DFT results

Pd3Cu3Sn2 in R-3m, on the lattice of Co3Cu3Sn2
functional: PW91
electronic DOS in a window of about ±0.2 eV centered on the Fermi energy: 0.275 states/eV per atom

GeSiC2 in P3m1, #156, +3.6% isotropic strain within the (11-20) plane
functional: PBE
V/N: 12.1 Å^3/atom

Ti3Se2O4 in C2
functional: PBE
crystallographic density D_x: 2.667 g/cm3
mean nearest-neighbour (NN) spacing: 1.943 Å
unit cell dimension a: 5.914 Å
b-axis lattice constant: 11.40 Å
c-axis lattice parameter: 6.768 Å
angle between the a and c axes of the conventional cell: 94.11 degrees

rutile molybdenum(IV) oxide
functional: TPSS
enthalpy of formation: -1.86 eV per atom
experiment: formation enthalpy -130 kcal/mol (tetragonal, TiO2 type, 298 K)

WMoSi4 in P4/mmm, -1% uniaxial strain along [110]
functional: PBEsol
unit cell dimension a: 3.184 Å
c-axis lattice parameter: 7.835 Å
crystallographic density D_x: 8.201 g/cm3
mean nearest-neighbour (NN) spacing: 2.585 Å
minimum first-shell coordination distance d_min of Si: 2.579 Å
maximum first-shell bond length around silicon: 2.628 Å

ZrS2 in Pca21
functional: PBE
hole eff. mass (directional harmonic avg.): 0.379 m_0

Ti3SiO8 in C2/m, #12, +1.6% isotropic strain within the (001) plane
functional: PBE
maximum first-shell bond length around titanium: 2.009 Å
out-of-plane strain normal to (001): -1.758 %

PtCu2Al3 in Fmm2, #42
functional: PBEsol
electronic DOS in a window of about ±0.2 eV centered on the Fermi energy: 0.356 states/eV per atom

Ce3ZrO8 in P4/mmm, started as P-4m2
functional: PBE+U
ΔE relative to P4/mmm: 0.00 meV atom⁻¹

Y3O4Cl in P4/mmm
functional: PBE
remark: doubtful: it includes the strain energy of another functional's geometry
enthalpy of formation: -3.26 eV per atom

Hf5C4N in R-3m, #166
functional: MACE-MPA-0 (machine-learned potential)
remark: without LO-TO splitting
ω_max(Γ): 669 cm^-1

ZrNb4VN6 in P3m1
functional: PBEsol
electronic DOS in a window of about ±0.4 eV centered on the Fermi energy: 0.530 states/eV per atom

vacancy-ordered double perovskite caesium hafnium iodide, (110) plane strained biaxially by +3%, remaining dimensions unchanged
functional: PBEsol
E_strained − E_unstrained: 5.339 meV atom⁻¹
average in-plane normal stress (+ tensile, − compressive): 0.596 GPa

ZrPtS2Se2, sheet, +4.5% uniaxial strain along a shortest lattice vector
functional: r2SCAN
remark: doubtful
electron affinity: 5.34 eV

RuV3O8 in Cmmm, #65, -0.5% [001] uniaxial strain
functional: PBEsol
magnetic moment per atom: 0.06 Bohr magnetons per atom

NbSe2, sheet, +1.5% uniaxial strain in its plane, at right angles to a shortest lattice vector, other dimensions held
functional: MACE-MPA-0 (machine-learned potential)
E_strained − E_unstrained: 1.777 meV atom⁻¹
uniaxial membrane stress (negative in compression): 1.077 N/m